corundum-type gallia, substitutional nitrogen impurity at the oxygen site (NO) by DD-RSH-CAM (remark: this charge state isn't settled) -> shortest N–O bond length, q = +5 1.23 angstrom, off-center displacement of N (charge state +5) 1.65 angstrom, shortest N–O bond length, q = +3 1.45 angstrom, off-center displacement of N (charge state +3) 1.65 angstrom, shortest N–Ga bond length, q = 0 1.95 angstrom, off-center displacement of N (charge state 0) 0.06 angstrom
clean alpha-phase Al2O3(0001) substrate after NH2 adsorption, coverage 0.73 × 10¹⁴ cm⁻², molecular state by r2SCAN+rVV10 -> Bader charge on the adsorbate (net, positive for electron loss) -0.19 e, vacuum-level change caused by the adsorbate -0.41 eV, unsigned net spin moment of the adsorbate by Hirshfeld population analysis 0.71 μB
reaction Al(N(CH3)2)Cl* → AlCl* + N(CH3)2* on Al-terminated θ-CuAl2(001) by harmonic transition-state theory on optB88-vdW//rev-vdW-DF2 (remark: the same calculation in rev-vdW-DF2 missed its lab check on barriers; the surface itself rearranges) -> log10 of the forward rate constant in s⁻¹ at 200 °C 2.9, log10 of the forward rate constant in s⁻¹ at 300 °C 4.8, log10 of the forward rate constant in s⁻¹ at 400 °C 6.1
low-density amorphous InGaZnO4 (4.75 g/cm³), O atom (bonded to 2 Ga and 1 Zn at 1.87 to 2.03 Å), quenched, defect-free, sample ID 5 by HSE06 on r2SCAN geometries (remark: such values missed their lab check; a learned potential made the glass; the sign means little, as η is near 1) -> ¹⁷O C_Q -5.29 MHz
gas-phase reaction Ti(NH2)3(NMe2) → Ti(NH2)3 + NMe2 by r2SCAN-D4//PBE0-D3(BJ) (remark: not checked against measurements) -> reaction enthalpy for bond cleavage at 298 K 309.8 kJ/mol
H3PO4-induced splitting of the Si–N bond in a water-solvated silicon nitride cluster (SiF3-NHSiH3), 3 additional explicit water molecules, 1 M etchant, associative mechanism by DLPNO-CCSD(T)/CBS//B3LYP-D4 plus ωB97M-V/SMD solvation (remark: this method missed its lab check; the change with temperature is unreliable; ωB97M-V's Si-N barriers are far below those from measured etch rates) -> log₁₀(k_TST/s⁻¹) per bond (80 °C, [etchant] = 1 M) 5.4, log₁₀(k_TST/s⁻¹) per bond (160 °C, [etchant] = 1 M) 4.9
one Pt atom on free-standing nanoporous graphene with a pore made by removing one carbon hexagon, its 6 rim atoms replaced by N by r2SCAN+rVV10 (remark: this method missed its lab check) -> Eb at the lowest-energy site, relative to the free atom (positive = bound) 4.19 eV, E_f at the lowest-energy site (μ_Pt = bulk Pt) 1.92 eV, energy of the lowest-energy site referenced to the adatom on the pristine sheet -2.44 eV
isolated Fe⁰–Fe⁰ atom pair, zero of energy at infinitely separated atoms, lowest electronic state obtained by scalar-relativistic CCSD(T) (remark: not checked against measurements; less sure, as one determinant describes the pair poorly) -> interaction energy ΔE_int at 1.6 Å 2.556 eV, interaction energy ΔE_int at 1.8 Å 0.723 eV, interaction energy ΔE_int at 2 Å -0.272 eV